DFT results

[r2SCAN meta-GGA] WHfO4 [C2/m]: formation enthalpy = -2.8 eV/atom
[r2SCAN meta-GGA] BaSi7N10 [Pc]: formation enthalpy = -1.3 eV/atom